Simulation summary

r2SCAN+rVV10 predicts that PaFr$_3$S$_4$ [Cmmm, orthorhombic] has an electron effective mass of 5.40 m_e.
HSE06 gives AcDyRb$_2$Se$_4$ [P2/m, monoclinic] (remark: 4f levels left out) a computed least direct gap of 2.94 eV.